Relaxed structures from a DFT study of these cases:
- an O vacancy with 2 La in place of 2 Hf beside it near the interface of amorphous HfO2 on amorphous SiO2
- an O vacancy near the interface of amorphous HfO2 on amorphous SiO2

They can include metastable forms and reference structures, such as a clean host or a free molecule. Learned potentials proposed many of the starting structures, and made any amorphous part.

A periodic cell (Hf38La2O149Si35, charge +2), relaxed in r2SCAN:
224
Lattice="11 0 0 0 11 0 0 0 24.3671" pbc="T T T"
O 6.927 3.408 0.049
Hf 8.05 7.319 0.12
Si 8.076 2.252 0.172
Hf 3.313 10.651 0.182
O 1.256 3.301 0.479
O 0.997 8.464 0.566
Hf 4.338 7.461 0.819
O 9.323 2.882 1.046
O 7.391 1.03 1.059
Hf 10.587 4.595 1.065
Hf 10.837 10.153 1.166
O 1.628 0.188 1.31
O 6.227 7.978 1.262
O 8.996 8.865 1.361
O 8.74 5.903 1.532
Hf 7.029 9.923 1.492
O 4.034 0.847 1.76
O 3.482 9.192 1.753
Hf 2.404 2.09 1.869
O 9.885 0.413 2.292
O 0.632 5.78 2.258
O 3.464 6.592 2.382
O 4.127 3.314 2.552
Hf 5.66 1.902 2.796
O 0.466 2.171 2.829
O 7.341 3.068 2.922
O 0.196 9.018 2.897
O 5.703 10.768 2.938
Hf 1.591 7.52 3.03
Hf 9.228 2.058 3.105
O 1.302 3.305 3.334
O 9.762 4.176 3.266
Hf 7.875 5.056 3.262
O 7.565 9.266 3.304
Hf 9.303 8.367 3.406
Hf 3.597 10.367 3.422
Hf 4.02 5.071 3.714
O 5.968 5.519 3.696
O 2.572 1.058 3.82
O 8.256 0.75 4.288
O 2.692 8.603 4.31
Hf 0.278 5.035 4.37
O 2.162 5.86 4.449
O 8.357 6.753 4.355
O 10.906 7.096 4.391
O 5.463 1.719 4.723
Hf 1.333 1.971 5.122
O 10.194 2.295 5.118
O 3.705 3.72 5.249
O 4.352 10.151 5.203
La 6.57 10.28 5.162
O 9.323 9.228 5.319
O 5.929 8.033 5.415
O 7.681 4.444 5.464
O 4.391 6.082 5.62
O 0.504 0.14 5.745
Hf 9.506 0.358 5.829
O 1.219 3.905 5.793
Hf 6.461 6.176 5.83
Hf 3.964 8.293 6.046
O 10.127 5.296 6.062
Hf 9.789 7.285 6.176
Hf 4.506 2.236 6.446
Hf 9.088 3.536 6.618
Hf 2.701 5.095 6.602
O 2.491 1.673 6.729
O 8.308 1.691 6.782
O 8.02 6.908 7.064
O 0.366 7.999 7.155
O 2.995 7.015 7.342
O 2.664 9.691 7.336
O 4.989 0.455 7.364
Hf 0.737 10.002 7.426
O 5.844 3.062 7.669
O 9.641 10.565 7.744
O 5.015 8.726 7.792
O 10.962 3.035 7.991
O 3.389 3.742 7.976
O 5.845 5.863 8.046
O 1.217 5.473 8.069
La 6.913 1.016 8.524
O 8.741 4.251 8.468
Hf 1.83 2.28 8.607
O 0.884 0.499 8.776
Hf 1.665 7.38 8.809
Hf 3.985 10.336 8.866
Hf 7.801 6.112 8.951
Hf 5.093 4.114 9.314
Hf 10.777 4.627 9.253
O 9.786 6.507 9.279
O 3.44 1.305 9.435
Hf 4.937 7.459 9.368
O 0.407 8.991 9.484
O 3.185 8.512 9.626
O 5.912 10.236 9.719
O 6.971 7.675 9.819
O 8.729 1.486 9.903
O 3.81 5.857 9.9
Hf 10.102 10.978 9.854
O 6.001 2.38 10.258
O 1.341 3.535 10.276
O 6.846 4.814 10.253
O 1.066 6.327 10.532
O 9.045 9.38 10.649
Hf 7.948 3.152 10.827
Hf 10.388 7.765 10.892
O 3.908 3.663 11
O 9.853 3.84 11.002
Hf 7.021 9.32 11.146
O 10.998 0.855 11.293
O 3.812 10.594 11.299
Hf 4.159 1.67 11.429
O 5.078 8.268 11.366
Hf 2.574 5.116 11.478
O 8.969 6.737 11.903
Hf 0.263 2.653 11.97
O 7.333 0.035 12.062
Si 4.152 9.312 12.225
O 2.363 1.929 12.371
O 7.779 2.567 12.641
O 0.305 8.057 12.573
O 5.368 1.571 12.949
O 1.093 4.378 12.966
O 3.498 5.942 12.987
Si 6.943 1.23 13.082
O 7.276 8.251 13.05
O 2.93 8.7 13.08
Si 8.415 7.086 13.363
O 5.258 9.761 13.38
O 0.34 1.976 13.84
Si 1.863 1.464 13.884
O 1.984 10.893 14.028
O 7.73 5.855 14.136
Si 0.067 7.695 14.129
O 9.699 4.195 14.204
Si 6.141 8.686 14.209
Si 0.286 4.627 14.416
Si 4.321 6.047 14.369
O 5.356 7.316 14.424
O 9.462 7.823 14.355
Si 2.32 9.391 14.427
O 7.378 0.858 14.579
O 5.071 4.619 14.578
O 0.474 6.213 14.573
O 2.822 2.207 14.92
O 0.978 8.703 14.985
Si 8.43 4.737 15.098
O 7.015 9.372 15.377
O 3.432 9.356 15.598
O 7.239 3.793 15.694
O 3.452 6.291 15.729
O 0.745 3.973 15.812
Si 7.641 10.853 15.787
Si 5.624 3.925 15.947
O 9.199 10.956 16.237
O 4.964 2.48 16.296
Si 3.41 2.042 16.417
O 9.17 5.4 16.367
O 0.302 1.514 16.823
O 3.091 0.559 16.945
O 6.819 0.309 17.088
Si 0.907 3.02 17.108
Si 3.36 9.987 17.088
O 5.113 4.87 17.184
Si 4.208 6.231 17.172
Si 10.017 0.711 17.427
O 2.506 2.982 17.384
O 5.301 7.41 17.39
O 4.744 9.88 17.835
Si 8.935 5.726 17.923
O 2.341 9.105 17.98
O 7.628 6.598 18.082
Si 6.171 10.409 18.24
O 9.164 1.843 18.251
O 3.104 6.499 18.327
O 10.207 6.56 18.443
O 0.155 3.545 18.451
Si 6.45 7.55 18.522
O 10.4 10.595 18.543
O 7.024 9.067 18.561
O 8.697 4.379 18.78
Si 2.587 7.885 19.027
Si 9.696 3.152 19.058
O 6.016 0.315 19.544
Si 10.66 7.225 19.828
O 1.208 7.583 19.751
O 5.911 7.091 19.987
Si 9.927 10.194 20.037
O 3.636 8.369 20.186
O 9.847 8.588 20.167
O 8.492 10.817 20.432
Si 7.082 0.544 20.707
O 9.723 2.914 20.68
O 7.25 2.13 20.867
O 10.413 6.153 21.035
Si 4.738 7.52 21.012
O 0.019 10.81 21.076
O 3.97 6.228 21.62
Si 8.441 2.86 21.667
O 7.893 4.309 22.14
O 6.412 10.96 22.051
O 5.449 8.448 22.171
O 1.042 7.42 22.542
Si 0.448 0.229 22.554
O 0.987 1.774 22.573
O 2.612 4.021 22.622
O 5.226 4.17 22.606
Si 10.652 6.525 22.586
Si 3.882 5.068 22.755
Si 6.154 9.678 22.949
O 8.674 1.99 23.046
O 1.742 10.179 22.976
Si 6.68 4.501 23.211
O 9.45 7.412 23.16
Si 1.962 2.768 23.419
Si 1.684 8.527 23.48
O 10.755 5.271 23.62
O 3.285 8.514 23.725
O 10.408 10.863 23.709
O 6.756 6.008 23.759
O 7.473 9.227 23.765
O 3.063 1.762 24.098
O 3.871 5.813 24.186
O 5.288 10.229 24.249

A periodic cell (Hf38La2O149Si35, charge -1, net moment 1 μB), relaxed in r2SCAN:
224
Lattice="11 0 0 0 11 0 0 0 24.3671" pbc="T T T"
O 7.289 3.836 0.046
Si 8.123 2.423 0.082
Hf 8.024 7.497 0.056
Hf 3.363 10.623 0.124
O 1.435 3.112 0.42
O 0.851 8.694 0.55
O 7.059 1.378 0.784
O 9.472 2.725 0.934
Hf 4.347 7.441 0.987
O 1.699 0.196 1.144
Hf 10.93 4.406 1.077
O 6.212 8.089 1.056
O 9.112 8.916 1.199
Hf 7.309 10.184 1.397
Hf 10.822 10.379 1.389
O 3.987 0.823 1.752
O 8.527 6.456 1.774
O 3.603 9.217 1.814
O 9.011 0.233 1.986
Hf 2.245 1.979 2.037
O 0.732 5.851 2.132
O 4.032 3.247 2.306
Hf 5.659 1.977 2.356
O 3.328 6.616 2.531
O 0.27 1.322 2.786
O 9.711 4.299 2.842
O 5.909 10.908 2.82
O 0.139 9.002 2.934
Hf 9.357 1.985 3.037
O 7.383 3.049 2.988
O 5.695 5.381 2.99
Hf 7.635 5.152 3.136
Hf 9.237 8.059 3.105
O 7.557 9.118 3.106
O 1.468 3.502 3.234
Hf 1.555 7.505 3.249
Hf 3.881 10.427 3.395
Hf 3.824 4.856 3.624
O 2.686 0.979 3.909
Hf 0.176 4.831 4.24
O 10.751 6.907 4.224
O 5.404 1.958 4.336
O 8.179 1.055 4.399
O 8.032 6.738 4.394
O 2.781 8.79 4.373
O 2.033 5.847 4.621
O 10.217 2.817 4.793
Hf 1.208 1.97 4.935
O 9.267 8.943 5.107
La 7.142 10.02 5.082
O 3.304 3.387 5.181
O 7.257 4.547 5.174
Hf 7.125 2.55 5.311
O 4.55 10.537 5.321
O 5.61 8.022 5.445
O 0.234 0.363 5.542
O 4.515 5.479 5.505
O 9.899 5.244 5.861
Hf 6.338 6.243 5.92
Hf 4.271 1.64 6.049
O 0.993 3.815 6.009
Hf 9.668 7.253 6.032
Hf 3.82 8.728 6.203
Hf 2.687 4.995 6.538
O 2.307 1.553 6.709
Hf 9.93 3.498 6.836
O 8.395 2.288 6.867
O 5.745 2.742 6.919
O 0.19 8.103 7.022
O 3.101 7.014 7.147
O 7.962 6.966 7.106
Hf 0.209 10.209 7.061
O 2.342 9.572 7.493
O 4.609 0.513 7.733
O 4.971 8.863 7.933
O 9.377 10.431 7.901
O 1.15 5.658 7.994
O 3.351 3.738 8.099
O 5.817 5.858 8.06
La 6.921 0.874 8.226
O 0.128 3.109 8.397
O 9.074 4.508 8.419
O 0.675 0.504 8.547
Hf 1.627 7.659 8.52
Hf 1.89 2.162 8.556
Hf 7.892 6.115 8.947
Hf 3.905 10.332 9.165
Hf 5.018 4.121 9.313
Hf 4.965 7.458 9.39
Hf 10.944 4.883 9.472
O 9.787 6.647 9.472
O 0.385 9.039 9.59
O 3.163 8.42 9.686
O 3.158 1.228 9.757
O 8.612 1.387 9.827
Hf 10.096 10.912 9.793
O 6.974 7.663 9.862
O 5.923 10.323 9.853
O 5.914 2.359 10.016
O 3.945 5.824 9.994
O 6.92 4.716 10.111
O 1.46 3.721 10.476
O 1.149 6.411 10.521
Hf 7.973 3.048 10.714
O 9.081 9.37 10.796
O 9.839 3.818 11.013
Hf 10.509 7.836 10.99
O 0.061 1.008 11.123
O 4.019 3.709 11.116
Hf 7.063 9.329 11.161
O 5.091 8.274 11.429
O 3.833 10.58 11.445
Hf 4.174 1.719 11.506
Hf 2.627 5.199 11.513
Hf 0.317 2.727 11.939
O 9.089 6.707 12.005
O 7.4 10.95 12.238
Si 4.195 9.288 12.34
O 2.434 1.964 12.507
O 7.783 2.539 12.563
O 0.406 8 12.731
O 5.431 1.557 12.995
O 1.107 4.452 13.036
Si 7.004 1.223 13.13
O 3.549 5.99 13.094
O 7.288 8.193 13.072
O 2.957 8.689 13.18
Si 8.458 7.067 13.407
O 5.285 9.74 13.5
O 1.627 10.806 13.827
Si 1.788 1.392 13.909
O 0.331 2.056 13.851
O 7.742 5.849 14.191
O 9.701 4.169 14.29
Si 0.07 7.642 14.259
Si 6.23 8.685 14.261
O 9.463 7.818 14.441
Si 2.188 9.433 14.41
Si 0.294 4.595 14.468
Si 4.364 6.086 14.469
O 5.417 7.346 14.599
O 7.461 0.951 14.662
O 5.096 4.64 14.665
O 0.436 6.17 14.758
O 2.796 1.808 15.082
O 0.985 8.641 15.132
Si 8.446 4.749 15.158
O 7.178 9.403 15.356
O 3.281 9.707 15.548
O 7.264 3.804 15.775
O 0.79 3.904 15.84
O 3.499 6.303 15.844
Si 7.827 10.865 15.774
Si 5.648 3.898 16.001
O 9.415 10.948 16.145
O 5.01 2.428 16.276
O 9.183 5.448 16.412
Si 3.481 1.955 16.532
O 0.483 1.44 16.896
Si 1.009 2.986 17.136
Si 3.482 10.025 17.1
O 7.157 0.235 17.188
O 5.105 4.779 17.273
Si 4.209 6.144 17.3
O 3.279 0.597 17.376
Si 10.146 0.663 17.418
O 2.611 3.027 17.381
O 5.028 9.799 17.36
O 5.296 7.294 17.626
Si 9.002 5.719 17.98
O 2.588 9.048 18.01
O 9.277 1.832 18.16
O 7.673 6.538 18.214
Si 6.284 10.32 18.166
O 3.065 6.393 18.426
O 0.26 3.508 18.479
O 10.275 6.549 18.503
O 10.431 10.555 18.571
Si 6.489 7.457 18.698
O 7.03 8.979 18.676
O 8.789 4.333 18.768
Si 9.784 3.105 19.03
Si 2.669 7.84 19.09
O 5.927 0.236 19.431
O 1.241 7.702 19.773
Si 10.715 7.235 19.893
Si 9.891 10.178 20.064
O 6.018 7.011 20.18
O 3.747 8.296 20.215
O 9.837 8.567 20.196
O 8.418 10.791 20.313
Si 7.011 0.54 20.584
O 9.747 2.829 20.632
O 7.24 2.128 20.656
O 10.54 6.136 21.076
Si 4.81 7.501 21.149
O 10.893 10.815 21.157
Si 8.392 2.858 21.526
O 4.028 6.226 21.753
O 6.347 0.03 21.944
O 7.883 4.342 21.897
O 5.45 8.545 22.217
O 1.072 1.748 22.491
Si 0.476 0.222 22.605
O 2.734 3.981 22.658
O 5.335 4.169 22.688
Si 10.713 6.473 22.662
O 1.122 7.329 22.671
O 8.553 2.041 22.926
Si 3.973 5.044 22.879
Si 6.17 9.8 22.945
O 1.756 10.127 22.877
Si 6.817 4.679 23.083
O 9.503 7.376 23.144
Si 2.162 2.617 23.34
O 6.843 6.221 23.435
Si 1.644 8.554 23.556
O 10.769 5.183 23.657
O 7.569 9.43 23.663
O 10.498 0.004 23.837
O 3.294 1.566 23.771
O 3.252 8.475 23.852
O 5.349 10.377 24.219
O 3.955 5.77 24.309

A periodic cell (Hf38La2O149Si35, charge -3, net moment 1 μB), relaxed in r2SCAN:
224
Lattice="11 0 0 0 11 0 0 0 24.3671" pbc="T T T"
O 7.316 3.875 0.032
Si 8.126 2.447 0.089
Hf 8.036 7.508 0.106
Hf 3.385 10.651 0.111
O 1.516 3.076 0.397
O 0.876 8.707 0.574
O 7.041 1.413 0.759
O 9.495 2.736 0.91
Hf 4.357 7.461 1.002
O 1.695 0.232 1.059
Hf 0.02 4.37 1.125
O 6.224 8.109 1.075
O 9.098 8.934 1.231
Hf 7.291 10.216 1.425
Hf 10.821 10.402 1.4
O 3.983 0.856 1.713
O 8.498 6.489 1.824
O 3.631 9.245 1.803
O 8.992 0.263 1.939
Hf 2.221 1.959 2.091
O 0.74 5.91 2.076
O 3.987 3.272 2.293
Hf 5.64 2.034 2.361
O 3.332 6.644 2.52
O 0.241 1.266 2.722
O 9.723 4.315 2.826
O 5.904 10.983 2.831
O 7.415 3.048 2.922
O 5.697 5.384 2.914
O 0.115 9.016 2.94
Hf 9.369 2.005 3.006
Hf 9.214 8.086 3.149
O 1.378 3.518 3.152
Hf 7.625 5.136 3.163
Hf 1.54 7.51 3.23
O 7.547 9.178 3.155
Hf 3.883 10.448 3.409
Hf 3.841 4.874 3.625
O 2.655 0.956 3.875
O 10.736 6.898 4.217
O 5.413 2.128 4.324
Hf 0.175 4.825 4.262
O 2.79 8.798 4.348
O 8.218 1.028 4.37
O 8.027 6.732 4.426
O 2.023 5.86 4.566
O 10.212 2.789 4.771
Hf 1.148 1.894 5.029
O 7.146 4.534 5.148
O 3.344 3.448 5.171
O 9.261 8.924 5.159
La 7.112 10.024 5.169
Hf 7.232 2.475 5.299
O 4.57 10.552 5.306
O 0.304 0.143 5.391
O 5.62 8.044 5.441
O 4.501 5.561 5.478
O 9.886 5.186 5.865
Hf 6.338 6.248 5.929
O 1.026 3.866 5.986
Hf 9.671 7.199 6.042
Hf 4.433 1.753 6.106
Hf 3.817 8.746 6.182
Hf 2.675 5.02 6.523
O 2.426 1.452 6.627
O 8.396 2.282 6.904
Hf 10.013 3.402 6.857
O 0.178 8.086 7.032
Hf 0.147 10.166 7.013
O 3.056 7.038 7.102
O 7.977 6.96 7.12
O 5.621 3 7.305
O 2.351 9.573 7.507
O 4.667 0.483 7.726
O 4.967 8.817 7.914
O 9.325 10.422 7.884
O 1.112 5.692 8
O 5.833 5.867 8.026
O 3.208 3.756 8.083
La 6.935 0.847 8.233
Hf 1.859 2.106 8.405
O 0.637 0.459 8.5
O 0.158 3.13 8.508
O 9.111 4.48 8.452
Hf 1.638 7.663 8.525
Hf 7.899 6.058 8.93
Hf 5.077 3.996 9.092
Hf 3.892 10.317 9.122
Hf 4.981 7.438 9.391
Hf 10.95 4.904 9.497
O 9.751 6.645 9.528
O 0.381 9.038 9.598
O 3.121 1.217 9.686
O 3.181 8.403 9.695
O 8.642 1.386 9.831
O 5.927 10.24 9.832
Hf 10.111 10.908 9.78
O 3.942 5.801 9.889
O 6.987 7.593 9.902
O 5.924 2.273 10.048
O 6.902 4.647 10.046
O 1.447 3.793 10.549
O 1.163 6.458 10.518
Hf 7.982 3.032 10.706
O 9.087 9.367 10.8
O 4.024 3.681 11.023
Hf 10.522 7.836 10.998
O 0.058 1.001 11.121
O 9.825 3.819 11.063
Hf 7.073 9.295 11.138
Hf 4.186 1.727 11.419
Hf 2.705 5.196 11.412
O 3.831 10.566 11.404
O 5.099 8.245 11.454
Hf 0.332 2.736 11.93
O 9.121 6.712 12.076
O 7.356 10.928 12.234
Si 4.191 9.286 12.313
O 2.443 1.951 12.477
O 7.748 2.524 12.56
O 0.395 8.043 12.76
O 5.382 1.547 12.977
Si 6.953 1.213 13.103
O 1.089 4.436 13.077
O 3.565 5.96 13.071
O 7.29 8.203 13.096
O 2.958 8.679 13.166
Si 8.467 7.095 13.454
O 5.252 9.743 13.505
O 0.337 2.026 13.845
Si 1.806 1.397 13.878
O 1.676 10.805 13.865
O 9.678 4.154 14.331
O 7.748 5.883 14.254
Si 0.063 7.66 14.277
Si 6.2 8.687 14.252
Si 4.358 6.074 14.446
Si 2.212 9.412 14.41
Si 0.275 4.597 14.474
O 9.46 7.867 14.492
O 7.409 0.946 14.648
O 5.402 7.339 14.591
O 5.101 4.636 14.676
O 0.39 6.177 14.776
O 2.796 1.851 15.061
Si 8.442 4.758 15.193
O 1.009 8.634 15.152
O 7.12 9.406 15.378
O 3.315 9.645 15.56
O 7.259 3.814 15.815
O 3.496 6.294 15.832
Si 7.767 10.874 15.768
O 0.762 3.913 15.861
Si 5.64 3.899 16.015
O 9.353 10.952 16.162
O 4.999 2.431 16.297
Si 3.463 1.96 16.513
O 9.185 5.447 16.451
O 0.449 1.432 16.897
Si 0.986 2.975 17.134
Si 3.451 10.013 17.107
O 7.082 0.261 17.176
O 3.243 0.59 17.333
O 5.088 4.779 17.286
Si 4.211 6.156 17.284
Si 10.113 0.655 17.421
O 2.588 3.011 17.387
O 4.974 9.785 17.468
O 5.322 7.29 17.594
Si 9.007 5.714 18.015
O 2.528 9.061 18.02
O 9.255 1.821 18.182
Si 6.265 10.333 18.188
O 7.687 6.545 18.253
O 3.076 6.421 18.415
O 0.248 3.491 18.488
O 10.282 6.529 18.552
O 10.409 10.538 18.564
Si 6.492 7.473 18.689
O 7.045 8.993 18.653
O 8.779 4.323 18.791
Si 9.776 3.094 19.046
Si 2.658 7.853 19.097
O 5.937 0.243 19.463
O 1.247 7.68 19.805
Si 10.72 7.221 19.942
Si 9.896 10.175 20.073
O 6.004 7.04 20.166
O 3.743 8.321 20.208
O 9.846 8.563 20.219
O 8.422 10.784 20.323
Si 7.028 0.55 20.609
O 9.758 2.829 20.646
O 7.259 2.138 20.653
O 10.549 6.128 21.124
O 10.906 10.828 21.141
Si 4.806 7.527 21.15
Si 8.4 2.875 21.538
O 4.029 6.243 21.738
O 7.894 4.365 21.882
O 6.371 0.049 21.97
O 5.455 8.578 22.198
O 1.08 1.738 22.488
Si 0.483 0.212 22.608
O 2.765 3.974 22.635
O 5.358 4.203 22.672
Si 10.745 6.438 22.723
O 1.145 7.312 22.707
O 8.55 2.058 22.927
Si 3.983 5.058 22.873
O 1.75 10.104 22.854
Si 6.195 9.806 22.962
Si 6.837 4.718 23.078
O 9.537 7.334 23.216
Si 2.212 2.588 23.314
O 6.857 6.262 23.415
O 3.368 1.517 23.613
Si 1.66 8.556 23.577
O 10.826 5.13 23.679
O 7.593 9.422 23.657
O 3.271 8.487 23.848
O 10.484 10.977 23.817
O 5.381 10.374 24.236
O 3.962 5.792 24.294

A periodic cell (Hf38La2O149Si35), relaxed in r2SCAN:
224
Lattice="11 0 0 0 11 0 0 0 24.3671" pbc="T T T"
Hf 8.024 7.494 0.018
Si 8.134 2.404 0.081
O 7.285 3.808 0.064
Hf 3.344 10.609 0.139
O 1.398 3.126 0.446
O 0.824 8.693 0.515
O 7.082 1.345 0.785
O 9.473 2.707 0.953
Hf 4.35 7.433 0.976
O 6.215 8.092 1.042
Hf 10.902 4.436 1.075
O 1.7 0.171 1.213
O 9.113 8.901 1.184
Hf 7.31 10.16 1.371
Hf 10.821 10.348 1.377
O 8.553 6.433 1.732
O 3.984 0.807 1.782
O 3.598 9.203 1.816
O 9.02 0.201 2.024
Hf 2.25 1.991 2.038
O 0.731 5.852 2.148
Hf 5.662 1.95 2.327
O 4.044 3.236 2.312
O 3.334 6.611 2.534
O 0.283 1.343 2.84
O 5.922 10.862 2.795
O 9.712 4.294 2.854
O 0.155 8.968 2.924
Hf 9.36 1.967 3.036
O 7.38 3.05 2.985
O 5.696 5.379 2.98
Hf 7.638 5.165 3.094
Hf 9.266 8.023 3.083
O 7.56 9.058 3.082
O 1.491 3.504 3.262
Hf 1.577 7.489 3.273
Hf 3.885 10.41 3.39
Hf 3.829 4.852 3.623
O 2.721 0.986 3.973
O 10.76 6.893 4.245
O 5.431 1.884 4.303
Hf 0.178 4.821 4.257
O 8.145 1.047 4.425
O 8.049 6.724 4.366
O 2.8 8.793 4.389
O 2.045 5.841 4.637
O 10.183 2.82 4.807
Hf 1.165 1.954 4.931
La 7.168 9.979 4.99
O 9.254 8.925 5.08
Hf 7.125 2.62 5.235
O 3.341 3.389 5.193
O 7.273 4.573 5.158
O 4.606 10.527 5.308
O 5.637 8.033 5.445
O 4.534 5.483 5.507
O 0.206 0.352 5.563
O 9.907 5.243 5.907
Hf 6.349 6.257 5.923
Hf 4.182 1.58 5.968
O 0.993 3.802 6.007
Hf 9.683 7.256 6.041
Hf 3.833 8.72 6.223
Hf 2.704 4.985 6.548
O 2.272 1.565 6.721
O 5.805 2.488 6.75
O 8.362 2.27 6.821
Hf 9.905 3.486 6.852
O 0.202 8.115 7.021
O 7.971 6.956 7.106
Hf 0.239 10.223 7.104
O 3.12 7.012 7.154
O 2.36 9.579 7.485
O 4.602 0.493 7.691
O 4.985 8.869 7.942
O 9.398 10.454 7.917
O 1.181 5.644 8.003
O 3.418 3.739 8.101
O 5.822 5.849 8.074
La 6.933 0.884 8.271
O 0.125 3.111 8.394
O 9.013 4.446 8.483
Hf 1.629 7.651 8.528
O 0.713 0.513 8.598
Hf 1.904 2.188 8.583
Hf 7.893 6.135 8.97
Hf 3.908 10.347 9.159
Hf 5.014 4.174 9.4
O 9.81 6.646 9.427
Hf 4.959 7.467 9.403
Hf 10.95 4.875 9.481
O 0.39 9.036 9.582
O 3.16 8.434 9.676
O 3.213 1.264 9.753
O 8.627 1.411 9.808
O 6.973 7.708 9.835
Hf 10.1 10.926 9.819
O 6.011 2.429 9.898
O 5.915 10.37 9.865
O 3.926 5.851 10.045
O 6.9 4.811 10.2
O 1.468 3.701 10.482
O 1.142 6.398 10.531
Hf 7.992 3.113 10.668
O 9.082 9.374 10.79
O 9.862 3.857 11.027
Hf 10.503 7.834 10.982
O 0.047 1.015 11.16
O 4.029 3.701 11.162
Hf 7.062 9.343 11.172
O 5.082 8.292 11.415
O 3.797 10.581 11.45
Hf 4.097 1.703 11.572
Hf 2.611 5.201 11.553
Hf 0.292 2.735 11.973
O 9.063 6.714 11.961
O 7.438 10.965 12.22
Si 4.182 9.291 12.343
O 7.805 2.56 12.507
O 2.392 1.956 12.552
O 0.4 7.984 12.721
O 5.46 1.566 12.952
Si 7.039 1.247 13.097
O 1.117 4.445 13.054
O 3.541 6.011 13.107
O 7.279 8.194 13.055
O 2.949 8.697 13.19
Si 8.443 7.056 13.377
O 5.292 9.752 13.477
O 1.582 10.799 13.833
O 0.293 2.061 13.883
Si 1.739 1.379 13.96
O 7.731 5.834 14.154
O 9.702 4.176 14.283
Si 0.061 7.634 14.253
Si 6.234 8.701 14.255
O 9.452 7.798 14.412
Si 2.167 9.435 14.418
Si 0.292 4.596 14.487
Si 4.364 6.105 14.481
O 7.488 0.981 14.63
O 5.417 7.367 14.601
O 5.09 4.655 14.663
O 0.441 6.17 14.76
O 2.774 1.787 15.107
Si 8.436 4.752 15.143
O 0.966 8.635 15.13
O 7.196 9.432 15.325
O 3.258 9.733 15.548
O 7.258 3.805 15.761
Si 7.842 10.894 15.75
O 0.785 3.907 15.857
O 3.501 6.32 15.853
Si 5.643 3.906 15.996
O 9.426 10.966 16.135
O 5.002 2.435 16.26
O 9.165 5.464 16.393
Si 3.481 1.956 16.548
O 0.493 1.444 16.909
Si 3.492 10.032 17.101
O 7.16 0.258 17.16
Si 1.014 2.99 17.155
O 5.107 4.784 17.271
Si 4.21 6.148 17.31
O 5.046 9.803 17.314
O 3.297 0.602 17.401
Si 10.149 0.67 17.42
O 2.616 3.035 17.392
O 5.292 7.302 17.637
Si 8.998 5.727 17.965
O 2.612 9.049 18.014
Si 6.293 10.331 18.133
O 9.277 1.84 18.158
O 7.672 6.544 18.214
O 3.066 6.389 18.437
O 0.265 3.512 18.495
O 10.276 6.557 18.479
O 10.423 10.56 18.572
Si 6.495 7.473 18.696
O 7.04 8.993 18.652
O 8.792 4.341 18.756
Si 9.782 3.113 19.029
Si 2.671 7.84 19.094
O 5.929 0.242 19.402
O 1.234 7.715 19.761
Si 10.711 7.239 19.871
Si 9.883 10.178 20.062
O 6.03 7.036 20.185
O 3.737 8.288 20.235
O 9.83 8.566 20.189
O 8.411 10.791 20.321
Si 6.998 0.534 20.57
O 9.736 2.832 20.631
O 7.226 2.121 20.668
O 10.537 6.133 21.052
Si 4.811 7.492 21.151
O 10.884 10.81 21.165
Si 8.385 2.849 21.525
O 4.044 6.204 21.751
O 6.314 0.012 21.919
O 7.872 4.328 21.914
O 5.439 8.519 22.245
O 1.07 1.756 22.497
Si 0.471 0.23 22.602
Si 10.706 6.479 22.633
O 1.118 7.333 22.645
O 2.719 3.981 22.678
O 5.323 4.14 22.718
O 8.563 2.032 22.927
Si 3.97 5.033 22.883
Si 6.148 9.798 22.936
O 1.76 10.142 22.884
Si 6.807 4.652 23.1
O 9.494 7.389 23.105
Si 2.134 2.631 23.366
O 6.833 6.194 23.46
Si 1.637 8.554 23.534
O 10.754 5.204 23.652
O 7.557 9.438 23.653
O 10.507 0.023 23.85
O 3.248 1.588 23.868
O 3.239 8.472 23.857
O 5.33 10.383 24.212
O 3.947 5.766 24.311
